Task: estimate the TM result for MoW2NbS8 (P1).
Answer: DOS near E_F (about ±0.4 eV) 0.283 states/eV per atom

Task: estimate the r²SCAN+D4 result for a (0 1 0) slab of CdLiCsO2 (P-1) (5.6 Å film).
Answer: conduction band minimum below the vacuum level 1.89 eV

Task: estimate the HISS result for the (010) surface of Ni5Ge (Cmmm) (5.2 Å film).
Answer: net magnetization 0.63 Bohr magnetons per atom

Task: estimate the PBEsol result for AgPtCu10 (I4/mmm).
Answer: volume per atom 12.1 Å^3/atom

Task: estimate the r2SCAN result for the (001) surface of Ba4PtP (C2/c) (9.5 Å film).
Answer: DOS near E_F (about ±0.2 eV) 0.834 states/eV per atom

Task: estimate the r²SCAN+rVV10 result for a (1 0 0) slab of NiCs2Br5 (I4mm) (7.5 Å film) (remark: doubtful: it includes the strain energy of another functional's geometry).
Answer: E_surf 0.19 J m-2

Q: What does r2SCAN give for Ge-site As in La4GeTe3 (Cmmm) (1 in 4)?
A: The unit-cell parameter a is 9.184 Å, the b lattice parameter is 12.90 Å, the lattice constant c is 4.529 Å, the avg. dopant–NN distance (6 neighbors) is 3.087 Å and the volume change per atom is -0.331 %.

Q: What does SOGGA give for a (11-20) slab of AlCuF6 (R-3) (4.8 Å film)?
A: The max. atomic spin moment m_s is 0.000 μB.

Task: estimate the HSE06 result for a (10-10) slab of Mn3Ta2Si (P63/mmc) (4.2 Å film) (remark: doubtful: it includes the strain energy of another functional's geometry).
Answer: E_surf 2.58 J m-2

Task: estimate the RS-DDH result for Ti substituting for Bi in GeBi2Se4 (R-3m) (1 in 8).
Answer: computed maximum bandgap in the neighbourhood of the Fermi energy 0.364 eV, computed E_LUMO − E_HOMO 0.233 eV, total spin moment per cell 1 μB and max. atomic spin moment m_s 0.887 μB

Task: estimate the HSE06 result for MoV3Ta2 (R-3m).
Answer: computed energy band gap 0.00 eV

Task: estimate the PBEsol result for a slab cut parallel to the (110) plane of Ni3Sc2Y (about 9 Å thick, with Hf for the outermost Sc).
Answer: workfunction 3.50 eV